| Crystal | Symmetry | System | Theory | Remark | Result |
|---|---|---|---|---|---|
| Cl–H bond scission in adsorbed HCl on Mo(110) with a Cl precoverage of 8.9 × 10^14 cm⁻² | - | cell cross-section 1.12 nm^2 | harmonic transition-state theory on r2SCAN+rVV10//rev-vdW-DF2 | the same calculation in rev-vdW-DF2 missed its lab check on clean surfaces' barriers; the layer rearranges into a higher form than its reference, and a lower one may exist; the barrier may be too high, as the path starts above the reactants' lowest state | log10(k_rev/s⁻¹) at 300 °C, per site at unit coverages 0.8 |
| amorphous In-Ga-Zn oxide (In:Ga:Zn = 3:1:1) | - | O atom (bonded to 3 In; 2.85 Å from the defect) at an O vacancy holding one H (charge -1; as H on metal; the missing O was bonded to 3 In; nearest metals In at 1.8 Å, In at 1.9 Å, In at 2.1 Å, Ga at 3.5 Å and In at 3.7 Å) | r²SCAN | such values missed their lab check; a learned potential made the glass; it may ionize in a larger cell; metals trap two of the electrons, and in HSE06 such forms are almost never as stable as charge +1 | ¹⁷O quadrupole coupling C_Q (eQV_zz/h) 4.99 MHz; η (EFG) 0.60 |
| MgF2 (110) | - | reaction Mg(CO)2* + 2 F* → Mg vacancy + MgF2(CO)2(g) at a top Mg atom (originally bonded to 5 F), 1.58 nm^2 surface supercell | RPBE//r2SCAN+rVV10 | not checked against measurements; a state may be metastable | energy change on desorption of the etch product 2.21 eV |
| m-ZrO2 (-101) slab in vacuum (P21/c, 8 cation layers) | - | 1 × (2 N replacing 3 O) per surface in a 35 Å² cell | r2SCAN+rVV10 | not checked against measurements | effective coordination number in cation layer 1 from the surface, averaged over both faces 4.9; effective coordination number in cation layer 2 from the surface, averaged over both faces 6.3; effective coordination number in cation layer 3 from the surface, averaged over both faces 6.8; effective coordination number in cation layer 4 from the surface, averaged over both faces 6.8 |
| free pair of neutral technetium and osmium atoms | - | lowest unrestricted SCF solution located | scalar-relativistic LDA | unlike r2SCAN's | net unpaired electron count at an internuclear distance of 0.35 Å 3; net unpaired electron count at an internuclear distance of 0.4 Å 1 |
| indium-doped wurtzite Al0.83Sc0.17N (12.5% of cation sites) | - | unstressed, disorder represented by a single Al34Sc8In6N48 quasirandom cell | r2SCAN+rVV10 | not checked against measurements | unit-cell dimension a 3.229 Å; unit-cell edge c 5.104 Å |
| hydroxylated α-Al2O3(0001) surface with 15.3 bridging OH groups per nm² | - | Si atom (in C4H12NSi; bonded to 2 H and N, and to O of the surface) of the adsorbed product of the step O-H* + SiH2(NEt2)2 → O-SiH2(NEt2)* + HNEt2, adsorption density 0.73 nm⁻² | r2SCAN ΔSCF on r2SCAN+rVV10 geometries | its lab check passed, but had no case like this; the product may have lower forms | Si 2p3/2 core ionization energy (relative to the vacuum level of the surface with no adsorbate, calibrated using one experimental peak) 105.53 eV |
| the gas-phase dissociation MoCl3(OMe) → MoCl2(OMe) + Cl | - | - | CCSD(T)//ωB97X-D3(BJ) | not checked against measurements | BDE at 0 K 3.34 eV |
| gas-phase dissociation Mo(NtBu)(NH2) → Mo(NH2) + NtBu | - | - | PBE0-D3(BJ)//ωB97X-D3(BJ) | not checked against measurements; a structure keeps a stray imaginary mode | BDE at 0 K 4.52 eV |
| TaCl5 on m-HfO2(-111) bearing 2.3 singly coordinated OH, 2.3 bridging OH and 2.3 molecular H2O per nm² | - | adsorbed without dissociation, 0.76/nm² | rev-vdW-DF2//r2SCAN+rVV10 | not checked against measurements; a bond of the surface opens | adsorption energy, defined as E(adsorbate/surface) − E(surface) − E(free adsorbate) -2.18 eV |
| GaAs | P63mc | inclusion of four cubically stacked layers on (0001), both faces together | r²SCAN | - | normal displacement across the fault (positive for expansion) -0.073 Å; electron potential-energy step across the fault, towards the cation face 0.000 eV |
| amorphous InGaZnO4 of low density (4.75 g/cm³) | - | O atom (bonded to 2 In and 1 Zn; 2.99 Å from the defect) at an O vacancy holding one H (charge -1; as H on metal; the missing O was bonded to 2 In and 1 Ga; nearest metals Ga at 1.8 Å, In at 2.2 Å, Zn at 2.7 Å, Ga at 3.0 Å and In at 3.2 Å) | r²SCAN | such values missed their lab check; a learned potential made the glass; it may ionize in a larger cell; metals trap two of the electrons, and in HSE06 such forms are almost never as stable as charge +1 | ¹⁷O quadrupole coupling C_Q (eQV_zz/h) 5.53 MHz; η (EFG) 0.12 |
| W | Im-3m | S trapped at a vacancy | PBEsol on rescaled r2SCAN geometries | not checked against measurements | log₁₀ cv for 50% S trapping at 100 °C (cv in vacancies per host atom) -96.6; log₁₀ cv for 50% S trapping at 400 °C (cv in vacancies per host atom) -54.1; log₁₀ cv for 50% S trapping at 800 °C (cv in vacancies per host atom) -34.4 |
| Si vacancy (V_Si) near the interface of a coherent Si0.75Ge0.25 film on Si(001) | - | 0.7 Å into the Si from interface 1, at a site bonded to 4 Si, Fermi level at the VBM of Si0.75Ge0.25, against Si | r²SCAN | one site in one model; a nearby site is lower; a lower state of another sort isn't counted; not checked against measurements | formation energy (q = +2) 4.37 eV; formation energy (q = +1) 4.09 eV; formation energy (q = 0) 3.92 eV; formation energy (q = -1) 4.19 eV |
| amorphous In-Zn-O with In:Zn = 1:1 | - | O atom (bonded to 3 In and 1 Zn; 3.49 Å from the defect) (the lower in coupling of 2 such) at an O vacancy (charge 0; the missing O was bonded to 1 In and 3 Zn; nearest metals Zn at 1.5 Å, Zn at 1.7 Å, Zn at 1.7 Å, Zn at 2.7 Å and In at 3.0 Å) | HSE06 on r2SCAN geometries | such values missed their lab check; a learned potential made the glass; it may ionize in a larger cell; includes a lasting rearrangement of the glass | ¹⁷O quadrupole coupling C_Q (eQV_zz/h) -2.26 MHz |
| an N dangling bond (backed by two Si) near the interface of Si3N4 on Si(001) | - | 4.4 Å into the amorphous Si3N4 from interface 1, total charge 0, reaction: N• + H2 → N-H + H | r²SCAN | one path at one site in one model; the products have a lower arrangement; only H's modes are counted; not checked against measurements | ZPE(TS) − ZPE(initial state), H isotope -0.133 eV; ZPE correction to the forward barrier (D) -0.094 eV; ZPVE correction to the reverse reaction barrier with H -0.075 eV; ZPVE correction to the reverse reaction barrier with D -0.053 eV; reaction ZPE change, products minus reactants, with ¹H -0.058 eV; ΔE_ZPE (reaction, D) -0.041 eV |
| cubic diamond (carbon) | - | palladium at an interstitial site | HSE | - | Pd–C nearest-neighbour bond length for charge +2 1.80 Å; Pd–C nearest-neighbour bond length for charge +1 1.79 Å; Pd–C nearest-neighbour bond length for charge 0 1.81 Å; Pd–C nearest-neighbour bond length for charge -1 1.80 Å; Pd–C nearest-neighbour bond length for charge -2 1.80 Å |
| gaseous TiClBr2⁺ | - | singlet, cation of: dibromochlorotitanium | ωB97X-D3(BJ) | - | zero-point energy correction 0.106 eV |
| pristine Co(0001) | - | reaction Ru(EtCp)2 → C14H17Ru* + H* (by C-H scission; Ru(EtCp)2 = bis(ethylcyclopentadienyl)ruthenium) at a full inhibitor layer of butanal (bound by butanal → C4H7O* + ½ H2; 6.1 per nm²), simulation cell cross-section 1.47 nm² | optB88-vdW//r2SCAN+rVV10 | not checked against measurements; a structure isn't fully relaxed; from a constrained structure, not a true saddle; the inhibitors move aside, over an unknown barrier | ΔETS (vs. separated reactants) 3.63 eV; activation energy Ea referenced to the adsorbed state 4.30 eV; transition-state energy difference between the inhibited and uninhibited surfaces (inhibited − uninhibited, each at its best site) 4.07 eV |
| [AlMe2(OiPr)]2 adsorbed on bare Cu(111) | - | adsorbed without dissociation, 0.67/nm² | r2SCAN+rVV10 | - | Q_Bader(adsorbate), net 0.04 e; ΔΦ -0.65 eV |
| reaction AlCl3(NH3)(g) + e⁻ → AlCl2(NH3)⁺(g) + Cl⁻(g) + e⁻ | - | - | r2SCAN-D4//ωB97X-D3(BJ) | not checked against measurements | reaction threshold energy from thermochemistry at 0 K 7.91 eV |
| magnesium and titanium co-doped zinc blende AlN, 12.5 at.% Mg and 12.5 at.% Ti on the cation sublattice | - | unstressed, disorder represented by a single Al36Mg6Ti6N48 quasirandom cell | HSE06 on r2SCAN+rVV10 geometries | not checked against measurements | VBO vs. wurtzite phase, anion-site alignment -0.29 eV; lowest unoccupied level relative to that of the wurtzite phase, aligned at the anions 0.10 eV |
| dried non-crystalline SiO2 with strained, surface-exposed Si and free OH at an areal density of 1.4 nm⁻² | - | C atom (bonded to 3 H and N; one of 2 alike) of intact adsorbed SiMe3(NMe2), adsorption density 0.69 nm⁻² | PBEsol ΔSCF on r2SCAN+rVV10 geometries | not checked against measurements; one small patch, and a learned potential made the glass; the surface is metastable, as it has a lower form | C 1s core-level shift relative to C bonded to 3 H and one N in gas-phase SiMe3(NMe2) 0.71 eV |
| OsAl | Pm-3m, No. 221 | off-center C on Al's site | PBEsol + defect scattering theory | not checked against measurements; may not be converged with the cell's size; spin-orbit coupling would change it | specific residual resistivity (dilute limit) 4.70 μΩ cm per at.% |
| clean β-Ga2O3(010) | - | reaction Ga* + GeCl4(g) → [1 Ge in Ga's place, with 1 Cl adsorbed]* + GaCl3(g) at a top Ga atom (originally bonded to 3 O), 1.37 nm^2 surface supercell | RPBE//r2SCAN+rVV10 | not checked against measurements; the surface is metastable, as it has a lower form | reaction energy for the conversion step -1.64 eV |
| rhodium-doped penta-PdS2 monolayer, rhodium on the palladium site, free-standing | - | - | rev-vdW-DF2 | a lower bound, as the guest's own compounds aren't counted; not checked against measurements | formation energy of the neutral defect, S-rich, relative to face-centred cubic Rh 0.02 eV; formation energy of the neutral defect, Pd-rich, relative to face-centred cubic Rh 0.61 eV |
| bare Al(111) surface | - | Zn atom (in C2H5Zn; bonded to C, and to 3 Al of the surface) of reacted ZnEt2 (split into C2H5Zn (on Al) and C2H5 (on Al)), adsorption density 0.91 nm⁻² | RPBE ΔSCF on r2SCAN+rVV10 geometries | its lab check passed, but had no case like this; its calibration, in a metal, may not carry over; other products may be lower | Zn 2p3/2 core-level binding energy (CLBE, Fermi-level reference, aligned to one measured peak) 1021.41 eV |
| amorphous In2O3 | - | O atom (bonded to 3 In; 2.52 Å from the defect) at an O vacancy holding one H (charge +1; as H on metal; the missing O was bonded to 4 In; nearest metals In at 1.8 Å, In at 2.6 Å, In at 2.6 Å, In at 3.6 Å and In at 3.6 Å) | r²SCAN | such values missed their lab check; a learned potential made the glass; includes a lasting rearrangement of the glass | ¹⁷O quadrupole coupling C_Q (eQV_zz/h) 3.46 MHz; η (EFG) 0.49 |
| N-doped amorphous In-Ga-O (one N_O, In:Ga = 1:1) | - | n-type limit (EF at the CBM), ½N2 and ½O2 reservoirs, O site with pre-defect bonds Ga–O 1.89, 1.92, 2.20 Å and In–O 2.16 Å | r²SCAN | a learned potential made the glass; not checked against measurements, and a related check on crystals missed; one site in one model; includes a lasting rearrangement of the glass | defect formation energy, q = +1 5.61 eV |
| zinc-blende InAs | F-43m | interstitial Mo, with the pure elements as reservoirs | r2SCAN+rVV10 with HSE06 band edges | a lower state may be missing; not checked against measurements | midgap formation energy 3.06 eV; lowest-formation-energy charge state at midgap 2 e |
| gas-phase reaction Rh(MeCp)(C4H6) → Rh(MeCp) + butadiene | - | C4H6: butadiene | PBE0-D3(BJ) | - | shortest Rh-C bond length to the leaving ligand in the reactant 2.092 Å; longest Rh-C contact to the leaving ligand before dissociation, in the reactant 2.124 Å; overall Wiberg-Mayer bond order between the leaving ligand and the rest of the complex 1.86; QTAIM charge of the leaving ligand in the reactant -0.27 e; De to unrelaxed fragments 521 kJ/mol |
| bare Ru(0001) vs. methylated amorphous SiO2 standing in for SiOCH, σ(Si-CH3) = 2.8 nm⁻², σ(OH) = 1.4 nm⁻² | - | initial uptake of bis(ethylcyclopentadienyl)ruthenium after the inhibitor 1,3-dimethylimidazol-2-ylidene (100 Pa; a layer with a one-molecule gap in each cell wherever it stays), precursor pressure of 10 Pa | transition-state theory on rev-vdW-DF2//r2SCAN+rVV10 (no better than guessing on published processes) | this method missed its lab check on sticking probabilities; first steps on ideal surfaces, not a film's selectivity; one patch of a glass that a learned potential made; the slab may have a lower form; this approach missed its lab check on selectivity; uptake on Ru(0001) is rough; uptake on SiOCH may be too high | log10(R_Ru(0001)/R_SiOCH) for uptake at 250 °C 10.9; log10(R_Ru(0001)/R_SiOCH) for uptake at 350 °C 8.5 |